First-principles data

At the PET-OMat-S (machine-learned potential) level, Hf$_4$Ni$_4$Bi$_3$Sb (space group Fmm2) (remark: doubtful: it includes the strain energy of another functional's geometry) shows a HfNiBi–HfNiSb mixing energy (Pmma endmembers as reference) of -1.603 meV/atom.